Relaxed structures from a DFT study of Pt on P's site in free-standing monolayer phosphorene

They can include metastable forms and reference structures, such as a clean host or a free molecule. Learned potentials proposed many of the starting structures, and made any amorphous part.

A slab (P143Pt, charge -1), relaxed in r2SCAN+rVV10:
144
Lattice="19.7268 0 0 0 27.5215 0 0 0 18" pbc="T T F"
P 19.488 26.724 7.5
P 16.438 26.888 7.847
P 17.924 25.228 7.891
P 11.538 2.757 8.02
P 14.845 2.775 7.956
P 18.099 2.776 8.026
P 16.468 4.278 8.049
P 14.723 25.516 7.987
P 11.463 25.572 8.045
P 13.119 27.025 7.952
P 9.847 27.066 8.048
P 8.248 2.757 8.09
P 9.891 4.224 8.09
P 13.185 4.222 8.059
P 8.188 25.617 8.13
P 4.978 2.751 8.208
P 0.082 4.168 8.196
P 3.312 4.193 8.223
P 6.607 4.228 8.152
P 1.664 7.29 8.235
P 4.955 7.32 8.223
P 8.243 7.342 8.19
P 11.532 7.344 8.169
P 14.813 7.334 8.176
P 18.109 7.306 8.202
P 0.028 8.769 8.245
P 6.59 8.801 8.231
P 9.886 8.811 8.217
P 13.176 8.811 8.213
P 16.47 8.784 8.222
P 8.181 21.027 8.221
P 11.474 20.991 8.225
P 14.769 20.973 8.241
P 18.071 21.048 8.215
P 1.631 21.051 8.225
P 4.894 21.071 8.224
P 13.126 22.444 8.167
P 3.248 22.549 8.222
P 6.554 22.519 8.204
P 9.841 22.473 8.181
P 16.386 22.465 8.185
P 19.723 22.528 8.204
P 4.893 25.657 8.207
P 6.563 27.101 8.153
P 3.296 8.771 8.255
P 1.648 11.882 8.273
P 4.933 11.886 8.271
P 8.224 11.895 8.264
P 11.514 11.902 8.262
P 14.804 11.896 8.261
P 18.09 11.888 8.267
P 0.007 13.354 8.283
P 3.288 13.353 8.283
P 6.574 13.358 8.279
P 9.865 13.367 8.275
P 13.16 13.367 8.276
P 16.449 13.361 8.279
P 1.633 16.462 8.277
P 4.917 16.459 8.275
P 8.202 16.457 8.276
P 11.494 16.454 8.278
P 14.789 16.461 8.28
P 18.076 16.462 8.277
P 3.276 17.93 8.266
P 6.559 17.928 8.26
P 9.848 17.922 8.268
P 13.138 17.923 8.277
P 16.431 17.931 8.266
P 19.717 17.932 8.266
P 3.327 27.213 8.268
P 1.69 2.671 8.393
P 1.499 26.126 8.688
Pt 0.213 0.423 9.404
P 16.507 0.315 9.898
P 13.197 0.385 10.008
P 14.883 1.778 9.97
P 18.132 1.77 9.997
P 9.934 0.414 10.114
P 11.58 1.866 10.076
P 14.752 24.838 10.136
P 18.039 24.854 10.09
P 6.665 0.442 10.225
P 8.312 1.886 10.16
P 9.903 4.996 10.199
P 13.184 4.974 10.177
P 16.449 4.964 10.182
P 14.817 6.447 10.237
P 11.55 6.451 10.229
P 9.85 23.358 10.243
P 13.127 23.357 10.217
P 16.389 23.367 10.247
P 8.212 24.831 10.234
P 11.49 24.825 10.166
P 5.073 1.944 10.294
P 0.002 4.962 10.289
P 3.338 5.003 10.301
P 6.625 5.018 10.254
P 1.655 6.437 10.316
P 18.088 6.439 10.274
P 4.976 6.485 10.302
P 8.272 6.477 10.258
P 0.01 9.57 10.345
P 6.593 9.585 10.333
P 9.882 9.589 10.322
P 13.164 9.585 10.319
P 16.451 9.572 10.326
P 14.812 11.048 10.34
P 18.094 11.042 10.348
P 8.235 11.057 10.345
P 11.523 11.06 10.342
P 3.272 18.781 10.344
P 6.546 18.78 10.338
P 9.833 18.762 10.349
P 16.435 18.774 10.348
P 19.712 18.783 10.345
P 8.196 20.24 10.323
P 11.484 20.224 10.335
P 14.767 20.22 10.347
P 1.629 20.251 10.324
P 4.907 20.256 10.32
P 18.07 20.255 10.321
P 3.266 23.367 10.307
P 6.561 23.369 10.281
P 19.665 23.364 10.281
P 4.914 24.841 10.298
P 3.419 0.528 10.368
P 3.3 9.575 10.351
P 1.652 11.042 10.358
P 4.942 11.048 10.354
P -0.002 14.174 10.374
P 3.283 14.174 10.374
P 6.569 14.173 10.371
P 9.857 14.174 10.369
P 13.151 14.176 10.37
P 16.44 14.175 10.372
P 1.64 15.646 10.37
P 4.926 15.645 10.369
P 8.21 15.644 10.369
P 11.501 15.643 10.371
P 14.796 15.646 10.372
P 18.082 15.646 10.371
P 13.123 18.744 10.365
P 1.703 1.875 10.5
P 1.596 24.805 10.464

A slab (P143Pt, charge -1), relaxed in r2SCAN+rVV10:
144
Lattice="19.7268 0 0 0 27.5215 0 0 0 18" pbc="T T F"
P 19.491 26.722 7.499
P 16.44 26.889 7.848
P 17.926 25.228 7.891
P 11.539 2.753 8.02
P 14.847 2.771 7.955
P 18.1 2.772 8.026
P 16.469 4.274 8.046
P 14.725 25.516 7.986
P 11.464 25.571 8.044
P 13.12 27.024 7.951
P 9.849 27.066 8.047
P 8.249 2.753 8.088
P 6.607 4.224 8.148
P 9.892 4.22 8.086
P 13.186 4.218 8.055
P 8.189 25.617 8.128
P 4.979 2.748 8.206
P 0.083 4.163 8.192
P 3.312 4.188 8.219
P 1.665 7.286 8.223
P 4.955 7.315 8.21
P 8.244 7.338 8.176
P 11.533 7.34 8.157
P 14.814 7.329 8.165
P 18.11 7.301 8.191
P 0.029 8.765 8.229
P 3.297 8.767 8.238
P 6.591 8.797 8.214
P 9.887 8.807 8.2
P 13.177 8.807 8.197
P 16.471 8.78 8.207
P 4.934 11.884 8.249
P 8.225 11.893 8.241
P 11.515 11.9 8.239
P 14.805 11.894 8.239
P 18.092 11.885 8.245
P 3.277 17.93 8.246
P 6.56 17.928 8.241
P 9.849 17.922 8.247
P 16.432 17.931 8.246
P 19.719 17.932 8.246
P 8.182 21.028 8.208
P 11.475 20.992 8.212
P 14.77 20.975 8.228
P 18.073 21.05 8.203
P 1.632 21.052 8.213
P 4.895 21.073 8.212
P 13.127 22.445 8.158
P 6.555 22.521 8.196
P 9.842 22.475 8.172
P 16.387 22.466 8.175
P 19.724 22.529 8.195
P 3.249 22.551 8.215
P 4.895 25.657 8.205
P 6.564 27.101 8.154
P 1.649 11.88 8.251
P 0.008 13.352 8.259
P 3.289 13.351 8.26
P 6.575 13.356 8.255
P 9.866 13.365 8.251
P 13.161 13.365 8.252
P 16.451 13.359 8.255
P 1.634 16.462 8.255
P 4.918 16.459 8.253
P 8.203 16.458 8.254
P 11.495 16.454 8.256
P 14.79 16.461 8.258
P 18.077 16.462 8.255
P 13.139 17.923 8.256
P 3.328 27.212 8.267
P 1.69 2.666 8.393
P 1.501 26.126 8.689
Pt 0.215 0.422 9.404
P 16.508 0.313 9.9
P 13.199 0.383 10.007
P 14.884 1.777 9.97
P 18.133 1.769 9.998
P 9.935 0.412 10.113
P 11.582 1.865 10.076
P 14.753 24.834 10.134
P 18.04 24.85 10.089
P 6.666 0.441 10.227
P 8.314 1.886 10.158
P 6.626 5.02 10.247
P 9.904 4.997 10.193
P 13.184 4.975 10.172
P 16.45 4.966 10.177
P 14.818 6.449 10.229
P 8.273 6.479 10.247
P 11.551 6.452 10.219
P 9.851 23.353 10.236
P 13.128 23.352 10.21
P 16.39 23.362 10.24
P 8.214 24.828 10.23
P 11.491 24.821 10.164
P 5.075 1.943 10.294
P 0.003 4.963 10.282
P 3.339 5.004 10.294
P 1.656 6.438 10.305
P 18.089 6.44 10.266
P 4.977 6.487 10.291
P 0.012 9.571 10.327
P 3.301 9.576 10.332
P 6.594 9.586 10.315
P 9.883 9.59 10.304
P 13.165 9.586 10.301
P 16.452 9.573 10.309
P 1.654 11.043 10.337
P 4.943 11.049 10.333
P 14.813 11.049 10.319
P 18.095 11.043 10.328
P 8.236 11.058 10.324
P 11.524 11.061 10.321
P 6.57 14.171 10.347
P 9.858 14.172 10.345
P 13.152 14.175 10.346
P 16.441 14.173 10.349
P 1.641 15.644 10.347
P 4.927 15.643 10.346
P 8.212 15.642 10.346
P 11.503 15.641 10.347
P 14.797 15.644 10.349
P 18.083 15.645 10.348
P 13.124 18.741 10.346
P 3.273 18.777 10.327
P 6.547 18.776 10.32
P 9.835 18.758 10.331
P 16.436 18.77 10.329
P 19.713 18.779 10.327
P 1.63 20.247 10.31
P 8.197 20.237 10.308
P 11.485 20.22 10.321
P 14.768 20.216 10.333
P 4.909 20.252 10.306
P 18.072 20.251 10.306
P 3.268 23.363 10.302
P 6.562 23.366 10.275
P 19.666 23.36 10.275
P 4.915 24.838 10.295
P 3.42 0.526 10.368
P -0.001 14.173 10.351
P 3.284 14.173 10.35
P 1.704 1.873 10.501
P 1.597 24.8 10.463

A slab (P143Pt, charge -2, net moment 1 μB), relaxed in r2SCAN+rVV10:
144
Lattice="19.7268 0 0 0 27.5215 0 0 0 18" pbc="T T F"
P 19.482 26.734 7.496
P 16.433 26.888 7.839
P 17.921 25.23 7.878
P 13.114 27.024 7.944
P 11.534 2.76 8.02
P 14.84 2.778 7.957
P 18.096 2.776 8.034
P 14.718 25.518 7.976
P 11.459 25.57 8.032
P 9.845 27.066 8.037
P 8.248 2.76 8.088
P 9.889 4.228 8.089
P 13.179 4.224 8.058
P 16.465 4.278 8.054
P 13.121 22.44 8.142
P 8.187 25.617 8.116
P 6.563 27.099 8.143
P 4.981 2.753 8.211
P 0.081 4.167 8.2
P 3.313 4.191 8.227
P 6.607 4.23 8.154
P 1.664 7.294 8.238
P 4.957 7.323 8.224
P 8.243 7.346 8.188
P 11.528 7.347 8.168
P 14.808 7.337 8.177
P 18.106 7.309 8.205
P 0.026 8.77 8.241
P 6.591 8.804 8.225
P 9.884 8.814 8.209
P 13.171 8.813 8.206
P 16.466 8.786 8.217
P 8.223 11.896 8.25
P 11.51 11.904 8.247
P 14.798 11.898 8.248
P 11.49 16.453 8.25
P 3.277 17.928 8.242
P 6.559 17.926 8.234
P 9.845 17.92 8.238
P 13.133 17.921 8.247
P 16.427 17.929 8.24
P 19.717 17.93 8.242
P 8.18 21.024 8.194
P 11.469 20.987 8.195
P 14.764 20.971 8.213
P 18.07 21.047 8.192
P 1.632 21.051 8.203
P 4.895 21.07 8.201
P 3.249 22.548 8.204
P 6.554 22.516 8.183
P 9.838 22.47 8.156
P 16.382 22.461 8.165
P 19.722 22.526 8.186
P 4.895 25.655 8.195
P 3.298 8.772 8.25
P 1.648 11.885 8.262
P 4.935 11.889 8.259
P 18.088 11.89 8.255
P 0.006 13.355 8.265
P 3.289 13.354 8.265
P 6.575 13.359 8.259
P 9.862 13.368 8.254
P 13.155 13.368 8.255
P 16.445 13.361 8.26
P 1.634 16.462 8.255
P 4.918 16.458 8.251
P 8.201 16.455 8.25
P 14.784 16.46 8.254
P 18.073 16.462 8.253
P 3.331 27.214 8.259
P 1.69 2.671 8.399
P 1.499 26.128 8.678
Pt 0.214 0.42 9.406
P 16.502 0.312 9.897
P 13.192 0.381 10.007
P 14.877 1.774 9.971
P 18.129 1.762 10.003
P 9.933 0.409 10.114
P 11.577 1.863 10.081
P 14.745 24.828 10.128
P 18.035 24.847 10.078
P 6.669 0.438 10.226
P 8.314 1.883 10.164
P 9.901 4.999 10.208
P 13.179 4.978 10.183
P 16.444 4.97 10.188
P 11.547 6.455 10.238
P 14.811 6.452 10.245
P 9.848 23.349 10.232
P 13.121 23.347 10.203
P 16.385 23.361 10.233
P 8.213 24.823 10.228
P 11.486 24.817 10.16
P 5.078 1.938 10.3
P 0.001 4.967 10.292
P 3.339 5.007 10.306
P 6.627 5.024 10.262
P 1.656 6.441 10.322
P 18.085 6.443 10.28
P 4.978 6.489 10.31
P 8.273 6.483 10.267
P 0.009 9.579 10.341
P 3.301 9.584 10.348
P 6.595 9.594 10.334
P 9.88 9.597 10.324
P 13.159 9.594 10.319
P 16.447 9.582 10.323
P 18.091 11.049 10.344
P 8.235 11.066 10.345
P 11.519 11.068 10.341
P 14.807 11.056 10.337
P 13.118 18.742 10.345
P 3.273 18.779 10.328
P 6.547 18.778 10.323
P 9.832 18.759 10.333
P 16.43 18.772 10.327
P 19.711 18.781 10.326
P 1.629 20.247 10.306
P 8.196 20.236 10.307
P 11.48 20.221 10.317
P 14.761 20.216 10.326
P 4.909 20.252 10.305
P 18.067 20.251 10.301
P 3.266 23.361 10.297
P 6.561 23.363 10.271
P 19.664 23.36 10.268
P 4.915 24.835 10.289
P 3.423 0.522 10.364
P 1.652 11.05 10.353
P 4.944 11.056 10.353
P 3.284 14.18 10.361
P 6.57 14.178 10.361
P 9.855 14.179 10.359
P 13.146 14.181 10.358
P 16.436 14.18 10.357
P 19.723 14.18 10.359
P 1.64 15.649 10.355
P 4.927 15.648 10.356
P 8.21 15.648 10.358
P 11.498 15.647 10.356
P 14.791 15.65 10.356
P 18.079 15.65 10.353
P 1.707 1.867 10.504
P 1.596 24.798 10.456

A slab (P143Pt, charge -2, net moment 1 μB), relaxed in r2SCAN+rVV10:
144
Lattice="19.7268 0 0 0 27.5215 0 0 0 18" pbc="T T F"
P 19.485 26.734 7.499
P 16.432 26.889 7.839
P 14.841 2.777 7.946
P 17.922 25.233 7.878
P 13.114 27.023 7.943
P 11.534 2.757 8.009
P 18.097 2.775 8.025
P 13.18 4.222 8.041
P 16.466 4.277 8.038
P 14.719 25.517 7.977
P 11.459 25.57 8.035
P 9.846 27.065 8.039
P 8.248 2.758 8.079
P 6.608 4.227 8.14
P 9.889 4.225 8.073
P 11.529 7.348 8.139
P 13.122 22.444 8.142
P 8.188 25.617 8.12
P 6.564 27.099 8.146
P 4.982 2.751 8.204
P 0.082 4.164 8.189
P 3.314 4.19 8.214
P 1.665 7.294 8.218
P 4.957 7.323 8.202
P 8.243 7.346 8.162
P 14.81 7.337 8.151
P 18.108 7.31 8.183
P 0.028 8.771 8.219
P 3.299 8.773 8.228
P 6.591 8.804 8.199
P 9.885 8.815 8.179
P 13.173 8.814 8.176
P 16.468 8.787 8.192
P 1.649 11.887 8.241
P 4.935 11.891 8.236
P 8.224 11.9 8.222
P 11.511 11.908 8.218
P 14.8 11.901 8.221
P 18.089 11.893 8.232
P 0.007 13.358 8.246
P 3.29 13.357 8.246
P 6.576 13.362 8.236
P 9.863 13.372 8.228
P 13.157 13.372 8.23
P 16.447 13.364 8.238
P 1.635 16.465 8.241
P 4.92 16.461 8.237
P 8.203 16.459 8.233
P 11.491 16.457 8.232
P 14.785 16.464 8.237
P 18.075 16.465 8.239
P 3.278 17.931 8.231
P 6.561 17.93 8.222
P 9.846 17.924 8.225
P 13.134 17.925 8.234
P 16.429 17.932 8.229
P 19.718 17.933 8.232
P 8.181 21.028 8.191
P 11.47 20.991 8.192
P 14.765 20.974 8.209
P 18.071 21.05 8.189
P 1.633 21.053 8.201
P 4.897 21.073 8.198
P 3.251 22.55 8.204
P 6.556 22.52 8.185
P 9.84 22.474 8.157
P 16.383 22.464 8.164
P 19.724 22.528 8.184
P 4.897 25.655 8.2
P 3.335 27.213 8.263
P 1.692 2.67 8.392
P 1.501 26.13 8.683
Pt 0.215 0.424 9.408
P 16.502 0.317 9.895
P 13.193 0.385 10.005
P 14.877 1.779 9.964
P 18.129 1.768 9.998
P 9.934 0.414 10.114
P 11.578 1.868 10.074
P 14.747 24.828 10.13
P 18.036 24.847 10.078
P 6.669 0.443 10.226
P 8.315 1.888 10.158
P 6.629 5.029 10.245
P 9.902 5.006 10.188
P 13.179 4.984 10.163
P 16.444 4.975 10.17
P 8.274 6.489 10.243
P 11.548 6.461 10.213
P 14.811 6.457 10.221
P 9.85 23.349 10.235
P 13.123 23.347 10.205
P 16.386 23.36 10.233
P 8.214 24.823 10.232
P 11.488 24.817 10.163
P 5.079 1.944 10.296
P 0.001 4.971 10.278
P 3.34 5.012 10.29
P 1.656 6.445 10.303
P 18.085 6.447 10.26
P 4.979 6.494 10.29
P 0.01 9.581 10.318
P 3.303 9.585 10.325
P 6.597 9.595 10.308
P 9.881 9.599 10.294
P 13.159 9.595 10.289
P 16.447 9.583 10.297
P 1.654 11.051 10.331
P 4.946 11.057 10.328
P 8.237 11.067 10.317
P 11.52 11.07 10.311
P 14.807 11.058 10.309
P 18.091 11.051 10.32
P 3.286 14.179 10.343
P 6.572 14.177 10.339
P 9.857 14.178 10.335
P 13.147 14.181 10.334
P 16.436 14.18 10.337
P 19.724 14.179 10.341
P 1.641 15.648 10.34
P 4.929 15.647 10.339
P 8.212 15.647 10.338
P 11.499 15.646 10.336
P 14.791 15.649 10.337
P 18.08 15.649 10.337
P 13.119 18.74 10.335
P 3.274 18.777 10.32
P 6.549 18.775 10.314
P 9.834 18.756 10.323
P 16.432 18.77 10.318
P 19.712 18.779 10.318
P 1.631 20.245 10.302
P 4.911 20.25 10.3
P 8.198 20.234 10.302
P 11.481 20.219 10.311
P 14.763 20.215 10.32
P 18.069 20.249 10.295
P 3.268 23.359 10.298
P 6.564 23.361 10.275
P 19.664 23.359 10.268
P 4.916 24.833 10.293
P 3.424 0.527 10.366
P 1.709 1.873 10.501
P 1.597 24.797 10.455

A slab (P143Pt, net moment 1 μB), relaxed in r2SCAN+rVV10:
144
Lattice="19.7268 0 0 0 27.5215 0 0 0 18" pbc="T T F"
P 1.742 3 7.347
P 0.011 4.368 7.286
P 18.217 2.774 7.362
P 16.528 4.148 7.648
P 3.443 4.378 7.599
P 14.884 2.667 7.664
P 4.981 2.778 7.676
P 16.4 26.89 7.719
P 19.488 27.024 7.716
P 8.276 2.704 7.809
P 11.571 2.676 7.787
P 13.225 4.142 7.778
P 6.664 4.208 7.784
P 9.934 4.163 7.822
P 18.019 25.411 7.81
P 13.136 27.025 7.844
P 14.716 25.49 7.909
P 6.497 27.138 7.917
P 9.823 27.092 7.91
P 3.13 27.17 7.93
P 8.276 7.34 7.973
P 11.568 7.309 7.981
P 14.856 7.284 7.983
P 18.141 7.312 7.969
P 1.693 7.358 7.954
P 4.993 7.365 7.975
P 0.034 8.801 8.05
P 11.452 25.601 7.968
P 1.491 25.698 8.008
P 4.801 25.72 8.027
P 8.142 25.652 7.991
P 3.337 8.82 8.07
P 6.64 8.822 8.072
P 9.933 8.791 8.07
P 13.221 8.763 8.078
P 16.489 8.758 8.081
P 13.1 22.478 8.145
P 16.387 22.467 8.136
P 19.697 22.489 8.139
P 1.663 11.896 8.225
P 4.952 11.892 8.226
P 8.246 11.888 8.225
P 11.535 11.884 8.222
P 14.82 11.886 8.223
P 18.1 11.893 8.224
P 1.618 21.032 8.213
P 11.446 21.028 8.219
P 14.742 21.003 8.205
P 18.052 21.022 8.203
P 4.879 21.066 8.227
P 8.158 21.061 8.223
P 3.233 22.528 8.163
P 6.517 22.534 8.166
P 9.812 22.511 8.156
P 0.015 13.359 8.259
P 3.307 13.36 8.261
P 6.598 13.355 8.264
P 9.889 13.353 8.265
P 13.175 13.353 8.265
P 16.456 13.358 8.263
P 1.635 16.463 8.3
P 4.921 16.461 8.302
P 8.205 16.461 8.303
P 11.491 16.461 8.302
P 14.781 16.463 8.3
P 18.072 16.463 8.298
P 3.278 17.93 8.29
P 6.561 17.931 8.291
P 9.845 17.929 8.292
P 13.132 17.929 8.29
P 16.425 17.93 8.284
P 19.716 17.929 8.282
Pt 18.925 1.293 9.168
P 1.382 2.015 9.304
P 0.072 4.884 9.467
P 16.758 0.418 9.649
P 15.038 1.826 9.741
P 4.87 2.067 9.806
P 16.513 4.771 9.81
P 3.364 4.905 9.768
P 13.286 0.428 9.876
P 6.493 0.545 9.949
P 3.08 0.715 9.927
P 8.232 1.948 9.919
P 11.604 1.891 9.885
P 6.635 4.934 9.915
P 9.927 4.913 9.939
P 13.225 4.855 9.91
P 9.889 0.462 9.963
P 18.135 6.249 9.98
P 1.694 6.317 9.961
P 14.901 6.282 9.997
P 4.982 6.392 9.997
P 8.287 6.391 10.005
P 11.597 6.351 10.01
P 18.012 24.886 10.003
P 1.542 24.949 10.124
P 8.158 24.936 10.117
P 11.466 24.901 10.103
P 14.751 24.877 10.065
P 4.841 24.954 10.137
P 0.033 9.506 10.185
P 3.321 9.516 10.202
P 6.619 9.516 10.206
P 9.908 9.502 10.203
P 13.196 9.491 10.207
P 16.48 9.493 10.209
P 13.099 23.416 10.186
P 16.387 23.401 10.174
P 19.662 23.436 10.176
P 3.2 23.483 10.202
P 6.496 23.486 10.201
P 9.8 23.456 10.193
P 1.67 10.982 10.277
P 4.968 10.985 10.28
P 8.268 10.982 10.28
P 11.554 10.968 10.274
P 14.835 10.965 10.276
P 18.114 10.971 10.275
P 1.619 20.269 10.326
P 4.898 20.277 10.332
P 8.183 20.277 10.33
P 11.47 20.266 10.331
P 14.762 20.262 10.324
P 18.056 20.269 10.321
P 6.581 14.146 10.367
P 9.87 14.145 10.367
P 13.158 14.149 10.368
P 0.003 14.153 10.362
P 3.291 14.151 10.364
P 16.444 14.154 10.366
P 1.646 15.624 10.385
P 4.936 15.621 10.386
P 8.223 15.618 10.385
P 11.51 15.62 10.386
P 14.797 15.625 10.385
P 18.086 15.626 10.384
P 3.263 18.797 10.363
P 6.543 18.804 10.362
P 9.824 18.799 10.364
P 13.116 18.791 10.364
P 16.414 18.795 10.357
P 19.702 18.797 10.355
P 0.06 3.042 10.714

A slab (P143Pt, net moment 1 μB), relaxed in HSE06:
144
Lattice="19.7035 0 0 0 27.4992 0 0 0 18" pbc="T T F"
P 1.744 3.014 7.348
P 0.013 4.375 7.293
P 18.197 2.783 7.371
P 16.505 4.158 7.644
P 3.442 4.389 7.608
P 14.868 2.672 7.657
P 4.975 2.788 7.676
P 16.381 26.854 7.729
P 19.457 26.992 7.738
P 8.266 2.709 7.808
P 11.557 2.679 7.783
P 13.211 4.145 7.775
P 6.658 4.216 7.788
P 9.924 4.166 7.821
P 17.995 25.375 7.842
P 14.697 25.457 7.934
P 13.121 26.993 7.852
P 3.122 27.142 7.946
P 6.486 27.113 7.93
P 9.809 27.066 7.92
P 8.265 7.345 7.988
P 11.553 7.315 7.991
P 14.836 7.292 7.994
P 18.12 7.315 7.99
P 1.691 7.362 7.977
P 4.986 7.369 7.994
P 8.129 25.629 8.014
P 11.435 25.575 7.99
P 1.487 25.672 8.039
P 0.034 8.805 8.083
P 3.333 8.823 8.102
P 6.631 8.826 8.099
P 9.919 8.796 8.093
P 13.203 8.77 8.098
P 16.47 8.762 8.107
P 4.793 25.695 8.052
P 16.365 22.448 8.189
P 3.226 22.507 8.218
P 6.506 22.511 8.217
P 9.797 22.489 8.204
P 13.082 22.457 8.193
P 19.671 22.47 8.196
P 1.66 11.896 8.278
P 4.944 11.892 8.278
P 8.233 11.889 8.273
P 11.519 11.885 8.267
P 14.802 11.886 8.269
P 18.078 11.893 8.274
P 0.015 13.359 8.322
P 3.302 13.36 8.325
P 6.588 13.354 8.324
P 9.875 13.353 8.32
P 13.158 13.352 8.32
P 16.436 13.358 8.321
P 1.612 21.013 8.277
P 4.87 21.045 8.289
P 8.145 21.04 8.282
P 11.429 21.008 8.274
P 14.722 20.984 8.262
P 18.028 21.003 8.264
P 11.475 16.45 8.366
P 1.631 16.454 8.371
P 4.912 16.451 8.373
P 8.192 16.45 8.37
P 14.762 16.453 8.365
P 18.049 16.453 8.366
P 3.271 17.919 8.361
P 6.55 17.919 8.359
P 9.831 17.917 8.356
P 13.115 17.917 8.353
P 16.404 17.919 8.35
P 19.691 17.919 8.353
Pt 18.908 1.294 9.172
P 1.382 2.023 9.287
P 0.075 4.882 9.458
P 16.735 0.414 9.642
P 15.021 1.83 9.721
P 4.865 2.079 9.794
P 16.486 4.77 9.795
P 3.363 4.903 9.768
P 13.273 0.436 9.865
P 6.485 0.557 9.944
P 3.079 0.729 9.919
P 11.592 1.897 9.87
P 8.222 1.957 9.907
P 6.629 4.93 9.909
P 9.917 4.909 9.928
P 13.21 4.852 9.897
P 9.877 0.471 9.955
P 18.112 6.241 9.977
P 1.692 6.312 9.963
P 11.584 6.346 10.003
P 14.88 6.281 9.989
P 4.979 6.389 10
P 8.279 6.386 10.003
P 17.983 24.876 10.027
P 1.538 24.939 10.149
P 8.146 24.928 10.134
P 11.449 24.892 10.118
P 14.728 24.866 10.085
P 0.032 9.496 10.209
P 3.317 9.506 10.227
P 6.611 9.504 10.226
P 9.896 9.491 10.218
P 13.178 9.48 10.22
P 16.458 9.482 10.226
P 9.785 23.449 10.221
P 13.078 23.408 10.214
P 16.361 23.391 10.21
P 19.634 23.429 10.214
P 3.194 23.475 10.236
P 6.487 23.48 10.231
P 4.834 24.944 10.157
P 1.668 10.97 10.31
P 4.963 10.972 10.314
P 8.258 10.968 10.308
P 11.539 10.956 10.3
P 14.815 10.952 10.302
P 18.09 10.959 10.306
P 0.001 14.142 10.416
P 3.286 14.14 10.419
P 6.572 14.135 10.419
P 9.857 14.134 10.415
P 13.14 14.137 10.414
P 16.422 14.142 10.415
P 1.642 15.613 10.442
P 4.929 15.609 10.443
P 8.212 15.606 10.439
P 11.495 15.608 10.436
P 14.777 15.613 10.436
P 18.061 15.615 10.438
P 3.257 18.788 10.421
P 6.533 18.794 10.417
P 9.811 18.788 10.415
P 13.098 18.781 10.414
P 16.391 18.785 10.41
P 19.675 18.788 10.413
P 1.614 20.259 10.381
P 4.891 20.266 10.386
P 8.172 20.266 10.38
P 11.454 20.255 10.377
P 14.74 20.251 10.371
P 18.031 20.259 10.372
P 0.083 3.054 10.707

A slab (P143Pt, charge +1), relaxed in HSE06:
144
Lattice="19.7035 0 0 0 27.4992 0 0 0 18" pbc="T T F"
P 19.677 26.518 7.428
P 18.044 2.763 7.871
P 1.672 2.722 8.01
P 8.222 2.705 8.031
P 11.499 2.701 8.01
P 14.788 2.722 7.955
P 0.023 4.184 7.958
P 3.314 4.194 8.024
P 6.596 4.194 8.025
P 9.862 4.176 8.024
P 13.134 4.178 8.001
P 16.401 4.231 7.958
P 16.415 26.947 7.992
P 13.124 27.027 8.047
P 4.955 2.722 8.054
P 1.65 7.292 8.105
P 4.93 7.298 8.105
P 8.219 7.308 8.087
P 11.502 7.309 8.078
P 14.781 7.307 8.085
P 18.069 7.295 8.097
P 0.009 8.757 8.123
P 3.287 8.763 8.129
P 6.57 8.77 8.12
P 9.86 8.779 8.109
P 13.143 8.779 8.111
P 16.431 8.765 8.118
P 11.496 11.879 8.149
P 14.733 25.517 8.102
P 11.468 25.569 8.122
P 9.836 27.053 8.089
P 1.645 11.871 8.159
P 4.929 11.873 8.156
P 8.213 11.877 8.15
P 14.781 11.875 8.152
P 18.064 11.872 8.157
P 0.003 13.338 8.163
P 3.286 13.34 8.163
P 6.569 13.344 8.161
P 9.854 13.348 8.158
P 13.14 13.346 8.158
P 16.424 13.341 8.161
P 1.641 16.461 8.171
P 4.927 16.463 8.171
P 8.21 16.467 8.17
P 11.493 16.47 8.17
P 14.776 16.469 8.169
P 18.058 16.464 8.17
P -0.001 17.929 8.19
P 3.283 17.93 8.188
P 6.566 17.936 8.182
P 9.85 17.94 8.184
P 13.136 17.94 8.181
P 16.419 17.936 8.187
P 1.637 21.05 8.222
P 8.201 21.05 8.205
P 11.49 21.048 8.207
P 4.916 21.063 8.206
P 14.784 21.077 8.215
P 18.061 21.077 8.224
P 6.563 22.526 8.223
P 9.846 22.516 8.205
P 13.125 22.525 8.219
P 17.981 25.42 8.203
P 4.909 25.557 8.226
P 8.188 25.588 8.165
P 3.319 27.092 8.189
P 6.538 27.051 8.153
P 0.01 22.528 8.284
P 3.266 22.53 8.26
P 16.428 22.547 8.287
P 1.553 25.982 8.787
Pt 0.029 0.267 9.376
P 18.106 1.823 9.897
P 16.446 0.405 10.026
P 14.809 1.871 10.027
P 9.872 0.431 10.14
P 13.158 0.423 10.093
P 1.577 1.847 10.072
P 8.243 1.91 10.122
P 11.519 1.894 10.093
P 0.001 4.924 10.062
P 16.417 4.948 10.067
P 3.295 4.959 10.116
P 6.589 4.981 10.119
P 9.865 4.975 10.113
P 13.144 4.962 10.096
P 11.51 6.438 10.136
P 14.786 6.428 10.139
P 18.07 6.398 10.149
P 8.229 6.45 10.148
P 3.349 0.539 10.217
P 6.582 0.466 10.197
P 4.993 1.992 10.159
P 1.634 6.403 10.16
P 4.935 6.437 10.168
P 0.003 9.561 10.21
P 3.289 9.563 10.215
P 6.575 9.565 10.208
P 9.859 9.567 10.2
P 13.138 9.566 10.202
P 16.422 9.562 10.207
P 1.644 11.03 10.229
P 4.931 11.034 10.227
P 8.216 11.037 10.221
P 11.499 11.039 10.22
P 14.782 11.033 10.222
P 18.065 11.029 10.227
P 0 14.159 10.242
P 3.286 14.159 10.243
P 6.571 14.16 10.241
P 9.854 14.164 10.239
P 13.137 14.163 10.239
P 16.419 14.161 10.241
P 1.643 15.626 10.243
P 4.928 15.629 10.244
P 8.21 15.633 10.244
P 11.496 15.634 10.243
P 14.778 15.631 10.242
P 18.062 15.626 10.242
P 11.479 24.836 10.237
P 14.751 24.85 10.241
P 3.288 18.732 10.273
P 6.566 18.744 10.265
P 9.848 18.745 10.269
P 13.134 18.749 10.265
P 16.412 18.742 10.272
P 19.699 18.731 10.275
P 1.641 20.194 10.287
P 4.922 20.209 10.275
P 8.206 20.216 10.278
P 11.49 20.217 10.28
P 14.776 20.218 10.282
P 18.059 20.199 10.285
P 6.579 23.34 10.307
P 9.85 23.352 10.279
P 13.12 23.365 10.29
P 4.923 24.799 10.331
P 8.21 24.825 10.267
P 18.078 24.791 10.342
P 3.324 23.273 10.359
P 19.672 23.266 10.391
P 16.382 23.362 10.363
P 1.646 24.673 10.572
